Relaxed structures from a DFT study of the aqueous cleavage of the Sc-O bond of ScF2(H2O)-OSc(OH)2(H2O) (a cluster model of Sc2O3) by HF with H3O⁺; 3 further explicit waters, its parts already together

They can include metastable forms and fragments. Learned potentials proposed many of the starting structures.

The products' complex (3 F, 16 H, 9 O and 2 Sc atoms, charge +1, singlet), relaxed in B3LYP-D4 in a continuum of water:
30
pbc="F F F"
O -1.279 -0.865 -0.664
Sc 0.079 -1.646 0.548
O 1.586 -2.902 1.667
O -1.32 -2.98 1.621
O 1.821 -0.789 -0.416
Sc 0.443 2.978 -0.696
O -0.563 2.132 1.079
F 1.086 4.512 0.309
F 1.964 1.764 -0.304
F 1.018 3.551 -2.463
O 0.311 -3.373 -0.865
O 0.043 -0.232 1.93
O -0.711 1.411 -1.753
O -1.513 4.105 -0.876
H -1.921 -1.363 -1.189
H 1.348 -3.247 2.542
H -2.031 -2.583 2.15
H -1.722 -3.725 1.143
H -0.334 1.206 1.434
H -2.126 3.835 -1.578
H 1.07 -3.975 -0.802
H 2.048 -1.077 -1.313
H -1.487 5.075 -0.904
H 0.129 -3.259 -1.811
H -1.521 2.24 1.174
H 0.627 -0.197 2.701
H -0.948 0.513 -1.338
H -0.494 1.242 -2.681
H 1.908 0.209 -0.396
H 2.491 -2.56 1.752

The reactants' complex (3 F, 16 H, 9 O and 2 Sc atoms, charge +1, singlet), relaxed in B3LYP-D4 in a continuum of water:
30
pbc="F F F"
O -1.533 -0.585 1.768
Sc 0.071 -1.221 0.809
O -1.772 1.542 -2.707
O 0.936 -2.439 2.449
O -0.424 -0.075 -0.811
Sc -0.745 2.029 -0.772
O -2.508 1.405 0.379
F -1.281 3.814 -1.274
F 0.081 2.512 0.955
F 2.9 0.477 -0.624
O 1.234 2.068 -1.699
O 1.437 0.334 1.509
O 1.831 -1.825 -0.431
O -0.79 -3.114 0.125
H -1.761 -0.695 2.701
H -1.667 0.693 -3.163
H 1.379 -2.006 3.197
H 0.45 -3.195 2.817
H -2.943 2.075 0.93
H -0.408 -3.584 -0.635
H 1.928 1.446 -1.296
H 2.366 -0.992 -0.622
H -1.753 -3.219 0.059
H 1.666 2.927 -1.825
H -2.237 0.649 1
H 2.132 0.451 0.798
H 2.452 -2.482 -0.079
H 0.957 1.2 1.501
H -0.096 -0.404 -1.661
H -1.903 2.214 -3.395
